Simulation summary

Q: What does r2SCAN+rVV10 give for Cs$_{2}$MgZn$_{2}$Se$_{4}$ (C2/m)?
A: The electron band mass is 0.24 m_e.

Task: estimate the r2SCAN+rVV10 result for Cs$_{2}$Nd$_{2}$PaSe$_{6}$ (C2/m).
Answer: electron band mass 1.30 m_e

Q: What does r2SCAN+rVV10 give for C$_{12}$H$_{14}$N$_{2}$O$_{4}$SZn (P$\bar{1}$)?
A: The electron band mass is 4.50 m_e.

Q: What does r2SCAN+rVV10 give for Fr2NaPuCl6 (Fm-3m)?
A: The electron band mass is 38.00 m_e.